Calculated properties

Within r2SCAN meta-GGA, Sr8Ga16S31 (P1) is found to have a mean atomic volume of 23.9 Å³ per atom. Within r²SCAN+rVV10, La2In3Bi3 (Pmmm) is found to have a mean atomic volume of 28.9 Å³ per atom. Bi8Se9 (R-3m) was studied in r²SCAN+D4, where its mean atomic volume equals 30.1 Å³ per atom. Al2Te2Se (Cc) was studied in r²SCAN+rVV10, where its mean atomic volume equals 29.9 Å³ per atom. Within r²SCAN+rVV10, LaBiO4 (P21/c) is found to have a mean atomic volume of 15.7 Å³ per atom. Within r2SCAN meta-GGA, Cs2LiPSe4 (Fddd) is found to have a mean atomic volume of 34.7 Å³ per atom. Within r2SCAN meta-GGA, KGaTe2 (Fdd2) is found to have a mean atomic volume of 36.7 Å³ per atom. Within HSE06 hybrid DFT, CaW2O6 (Pnma) is found to have a mean atomic volume of 12.8 Å³ per atom.